First-principles data

## RuAgAuO5 in Imm2
vdW-DF-cx results
remark: doubtful: it includes the strain energy of another functional's geometry
energy of mixing from RuAg2O5 and RuAu2O5 in the I4mm structure: -45.98 meV/atom